| formula | system | functional | remark | transition-state energy (relative to the free gas and the empty glass) [eV] | activation barrier (from the molecule's lowest state beside the bond) [eV] |
|---|---|---|---|---|---|
| a-SiO2 (normal density, bond-switching model) | reaction Si-O + HF → Si-F + H-O of one molecule with one Si-O bond, one site chosen for a low-lying TS, d(Si–O) = 1.62 Å, ∠Si–O–Si = 122°, 4 O on the attacked Si, 2 Si on the leaving O | PBE0-D3(BJ) on r2SCAN+rVV10 geometries | barely checked against measurements; the glass is a bond-switching model; probably about 0.2 eV too low, to judge by coupled cluster on molecules; the attacked bond doesn't fully break | 0.27 | 0.65 |